Calculated properties

[BEEF-vdW] monoclinic Mo2VSe5Te in Cm, 2D form, number of layers: 1 (remark: doubtful): ionisation energy = 5.7 eV
[r²SCAN] rhombohedral CaZrNi2Sb2 (calcium zirconium nickel antimonide) in R3m: computed direct band gap = 0.870 eV
[r2SCAN+rVV10] MoCoGa in I4mm, (110) surface, 13.7 Å film: magnetic moment = 0.4 μ_B/atom
[r2SCAN+rVV10] monoclinic Ca-Al compound Ca5Al4 in C2/m, neutral Ca vacancy (V_Ca) (7-fold site), periodic cell with 36 atoms: DOS near EF (about ±0.4 eV) = 0.691 states/eV per atom